Simulation summary

Cu<sub>3</sub>InS<sub>4</sub> (space group I-42m, no. 121) / DFT (PBEsol) / electrical resistivity at 300 K: 27 μΩ-cm
ZnBeSe<sub>2</sub> (space group I-42d, no. 122) / DD-r2SCANH with spin-orbit coupling / energy by which the lowest direct gap exceeds the band gap with the DD-r2SCANH functional: 0.00 eV
LaCu7O12 (space group Im-3) / r2SCAN+U / enthalpy of formation: -1.0 eV per atom
ScBeSi (space group P6<sub>3</sub>/mmc, no. 194) / r2SCAN+rVV10 / elastic shear modulus: 90 GPa / Young's modulus E: 211 GPa
NaPd<sub>2</sub>PtO<sub>6</sub> (space group Cmmm, no. 65) / r2SCAN meta-GGA (remark: the magnetic order is undecided) / net magnetic moment μ: 0.1 μB per atom
ZnAl<sub>2</sub>GeN<sub>4</sub> (space group I-42m, no. 121), (111) face / r2SCAN meta-GGA (remark: may be polar) / surface formation energy: 2.7 J/m2
Ba<sub>4</sub>PtBi<sub>2</sub> (space group I-42d, no. 122), (100) face / r2SCAN+rVV10 (remark: may be polar) / surface formation energy: 0.7 J/m2
NbTcS<sub>4</sub> (space group Pmma, no. 51), temperature: 300 / r2SCAN+rVV10 / phonon thermal conductivity along the c axis at 300 K from r2SCAN Boltzmann transport calculations: 68.10 W m-1 K-1